First-principles data

According to BEEF-vdW, orthorhombic Ga₃Pt₄CaSr₂ (space group C222, No. 21) has a density of states within about 0.4 eV of the Fermi energy of 0.482 states/eV per atom.
According to optPBE-vdW, NiAuIn4 (space group P4/mmm) has a density of states within about 0.4 eV of the Fermi energy of 0.441 states/eV per atom.
According to PBEsol, neutral arsenic on the gallium site (site 5 of 5) in trigonal ordered Ga₂.₅Al₁.₅N₃As (space group P3m1, No. 156) (48 atoms/cell) has a density of states within about 0.4 eV of the Fermi energy of 0.096 states/eV per atom.
At the r²SCAN level, AlMo6 (space group C2/m) shows a density of states within about 0.4 eV of the Fermi energy of 0.630 states/eV per atom.